amorphous InGaZnO4, O atom (of those within 4 Å) whose 1s level changes most at an O vacancy (charge 0) by DFT (r2SCAN) (remark: such values missed their lab check; a learned potential made the glass; some sites may ionize in a larger cell; some sites include a lasting rearrangement of the glass) -> unsigned ¹⁷O QCC (C_Q), avg. of the 6 O(2 In, 1 Ga) sites 4.24 MHz, size of the quadrupole coupling C_Q of ¹⁷O (mean over the 8 sites where it's bonded to 2 In, 1 Ga and 1 Zn) 3.05 MHz, unsigned ¹⁷O QCC (C_Q), avg. of the 3 O(2 In, 2 Zn) sites 2.61 MHz, unsigned ¹⁷O QCC (C_Q), avg. of the 3 O(3 In, 1 Ga) sites 2.62 MHz, unsigned ¹⁷O QCC (C_Q), avg. of the 4 O(1 In, 2 Ga) sites 5.11 MHz, size of the quadrupole coupling C_Q of ¹⁷O (mean over the 7 sites where it's bonded to 1 In, 1 Ga and 1 Zn) 4.70 MHz